DFT results

Calculations on a substitutional Cu impurity at the Ni site in MnFe₂NiB₂ (#42) (1 of 6 replaced) with DFT (r2SCAN) yield a cell length a of 4.242 Å, a unit-cell edge length b of 7.238 Å, a c-axis lattice parameter of 7.222 Å, a mean dopant–neighbour distance over the 15 closest atoms of 2.529 Å and a relative change in volume per atom of 0.329 %. Calculations on Cs2MoTlF6 (Fm-3m) with DFT (r2SCAN) yield a cell length a of 9.402 Å, a density of 5.435 g/cm^3, an average nearest-neighbor distance of 2.371 Å and a shortest interatomic contact of 2.056 Å. In the lab, it shows a = 9.39 Å (elpasolite, powder diffraction) and a density of 5.32 g/cm³ (elpasolite, powder). With DFT (PBEsol), we obtain for Li3Mg3Hg2 (P-6m2) a cell length a of 6.015 Å and a c-axis lattice parameter of 4.818 Å. Calculations on NiCo₂Si₆ (#164) with DFT (PBEsol) yield a cell length a of 3.759 Å and a c-axis lattice parameter of 9.268 Å. With DFT (PBEsol), we obtain for In substituting for Ti in ZrTiO4 (I-4m2) (1 in 5) a cell length a of 3.921 Å, a c-axis lattice parameter of 10.26 Å, a mean dopant–neighbour distance over the 6 closest atoms of 2.136 Å and a relative change in volume per atom of 2.893 %. With DFT (PBE), we obtain for ZnAl (#166) a cell length a of 2.868 Å, a c-axis lattice parameter of 13.34 Å, a density of 4.840 g/cm^3, an average nearest-neighbor distance of 2.773 Å and a shortest interatomic contact of 2.773 Å. Calculations on a substitutional As impurity at the S site (site 3 of 4) in Mo₃ReS₈ (#25) (12.5% As-doped) with r2SCAN+D3(BJ) yield a cell length a of 3.167 Å, a unit-cell edge length b of 12.47 Å, a c-axis lattice parameter of 5.474 Å, a mean dopant–neighbour distance over the 3 closest atoms of 2.550 Å and a relative change in volume per atom of 1.172 %. Calculations on a (001)-oriented film of lead fluoride (PbF₂) (thickness t ≈ 8 Å) with DFT (PBEsol) yield a cell length a of 3.857 Å, a unit-cell edge length b of 6.395 Å, an average nearest-neighbor distance of 2.350 Å and a thickness between the outermost atoms of 5.883 Å. With DFT (PBEsol), we obtain for a two-dimensional crystal of InGaTe₂ a cell length a of 4.163 Å, a unit-cell edge length b of 7.205 Å, an average nearest-neighbor distance of 2.677 Å, a thickness between the outermost atoms of 5.281 Å and an average distance between Te and its 3 nearest neighbours of 2.753 Å. With DFT (r2SCAN), we obtain for CdB₄Sn (#47) a cell length a of 3.114 Å, a unit-cell edge length b of 4.232 Å and a c-axis lattice parameter of 5.412 Å. With DFT (r2SCAN), we obtain for a substitutional Pb impurity at the Al site in MgCu2-type CaAl₂ (1 of 16 replaced) a cell length a of 8.049 Å, a mean dopant–neighbour distance over the 6 closest atoms of 2.981 Å and a relative change in volume per atom of 2.351 %. With DFT (PBEsol), we obtain for a substitutional Cu impurity at the Zn site in zinc selenide (ZnSe) (1 of 16 replaced) a cell length a of 5.625 Å, a mean dopant–neighbour distance over the 4 closest atoms of 2.380 Å and a relative change in volume per atom of -0.746 %. Calculations on a two-dimensional crystal of HfZrSn₂Te₈ with DFT (LDA) yield a cell length a of 3.870 Å, a unit-cell edge length b of 7.064 Å, an average nearest-neighbor distance of 2.856 Å, a thickness between the outermost atoms of 3.534 Å, an average distance between Zr and its 6 nearest neighbours of 2.859 Å and an average distance between Hf and its 6 nearest neighbours of 2.838 Å. With DFT (PBEsol), we obtain for W₃Mo₃B₂P₂ (#38) a cell length a of 3.068 Å, a unit-cell edge length b of 9.756 Å, a c-axis lattice parameter of 8.440 Å, a density of 12.13 g/cm^3, an average nearest-neighbor distance of 2.256 Å and an average distance between Mo and its 4 nearest neighbours of 2.321 Å. With DFT (PBE), we obtain for In₅AlAs₂Sb₄ (#156) a cell length a of 4.539 Å and a c-axis lattice parameter of 22.23 Å. With DFT (r2SCAN), we obtain for a substitutional Si impurity at the N site (next to 4 Sc and 2 Y) in YSc₃AlN₅ (#8) (1 of 15 replaced) a cell length a of 10.68 Å, a unit-cell edge length b of 3.249 Å, a c-axis lattice parameter of 8.052 Å, a mean dopant–neighbour distance over the 6 closest atoms of 2.525 Å and a relative change in volume per atom of 5.254 %.